Calculated properties

ordered In0.25Al0.75N [No. 156] by HSEsol -> computed band gap 2.56 eV
ordered TiNiSi0.75Ge0.25 [No. 215] by MACE-MPA-0+D3(BJ) (machine-learned potential) -> energy of formation -0.72 eV per atom
MnFeNi intermetallic [No. 156] by DFT-PBEsol -> lattice constant a 2.428 Å, lattice constant c 5.979 Å, density 9.216 g/cm³, mean distance to the nearest neighbour 2.368 Å, shortest distance between two atoms 2.338 Å
BiSbSe3 [No. 160], sheet, thickness 1 layer by r²SCAN+D3(BJ) (remark: doubtful) -> ionization potential 5.81 eV